First-principles data

DFT-PBEsol gives TiSi (010) in Cmmm (4.1-Å-thick slab) a surface energy of 1.26 J/m2. PBE+D3(BJ) predicts that CuO (101) in P42/mmc (10.3-Å-thick slab) (remark: doubtful: it includes the strain energy of another functional's geometry) has a surface energy of 0.98 J/m2. DFT-PBE predicts that CoCuGeSi (010) in Pmn21 (16.9-Å-thick slab) has a surface energy of 1.38 J/m2. DFT-PBEsol gives the (11-20) surface of Ga2AlAs3 in P3m1 (8.0 Å film) a surface energy of 0.72 J/m2. DFT (LDA) gives CsMgCl3 (10-10) in P63/mmc (18.7-Å-thick slab) a surface energy of 0.20 J/m2. DFT-PBE gives NaCl-type HfC (001) (18.6-Å-thick slab) a surface energy of 1.72 J/m2. Measurements on HfC (phase not stated) find a mean surface energy of 2.13 J/m² (1723 K, multiphase equilibrium). MACE-MPA-0 (machine-learned potential) predicts that AgCu2Sn (010) in P21/m (6.7-Å-thick slab) has a surface energy of 0.67 J/m2. DFT (LDA) gives GeSe2 (110) in I-42d (15.0-Å-thick slab) (remark: doubtful: it includes the strain energy of another functional's geometry) a surface energy of 0.59 J/m2. DFT (r2SCAN) predicts that the (110) surface of orthorhombic NiGe in Pnma (8.7 Å film) has a surface energy of 1.65 J/m2. DFT-PBE predicts that Al2PAs (11-20) in R3m (7.9-Å-thick slab) has a surface energy of 0.77 J/m2. optB86b-vdW gives the (100) surface of β-Sn in I41/amd (14.6 Å film) (remark: doubtful: it includes the strain energy of another functional's geometry) a surface energy of 0.61 J/m2. Measurements on Sn (I41/amd) find a mean surface energy of 0.68 J/m² (solid at melting point). DFT-PBE predicts that the (111) surface of Cu in Fm-3m (8.4 Å film) has a surface energy of 1.33 J/m2. As measured, Cu (Fm-3m) has a mean surface energy of 1.7 J/m² (solid-vapor). DFT (LDA) gives AuAlTe2 (11-20) in P3m1 (6.6-Å-thick slab) (remark: doubtful: it includes the strain energy of another functional's geometry) a surface energy of 0.19 J/m2. revPBE+D3(BJ) gives cubic Na3SbSe4 (001) in I-43m (11.1-Å-thick slab) (remark: doubtful: it includes the strain energy of another functional's geometry) a surface energy of 0.55 J/m2. DFT-PBE predicts that MnIrB4 (110) in Pmm2 (4.8-Å-thick slab) (remark: doubtful) has a surface energy of 2.02 J/m2. optB88-vdW gives TiIrSi2 (010) in Pmc21 (13.9-Å-thick slab) (remark: doubtful: it includes the strain energy of another functional's geometry) a surface energy of 1.67 J/m2. PET-OMat-S (machine-learned potential) gives SnGeSeTe (010) in Cm (8.4-Å-thick slab) a surface energy of 0.17 J/m2. r2SCAN+rVV10 predicts that KLaTiO4 (100) in P4/nmm (5.7-Å-thick slab) has a surface energy of 1.18 J/m2. EAM (force field) predicts that Zr2PtCu (110) in P4/mmm (4.7-Å-thick slab) has a surface energy of 1.86 J/m2. DFT-PBEsol predicts that E-phase TiNiSi (010) (5.4-Å-thick slab) has a surface energy of 2.81 J/m2. DFT-PBE gives MnP-type PdSi (100) (11.1-Å-thick slab) a surface energy of 1.49 J/m2. DFT-PBE predicts that HfTiSi4 (010) in Amm2 (5.4-Å-thick slab) (remark: doubtful: it includes the strain energy of another functional's geometry) has a surface energy of 2.06 J/m2. DFT-PBEsol predicts that AuCuIn2 (10-10) in P-3m1 (7.3-Å-thick slab) has a surface energy of 0.83 J/m2. DFT-PBEsol gives GeSiO4 (001) in P21 (21.1-Å-thick slab) a surface energy of 1.58 J/m2.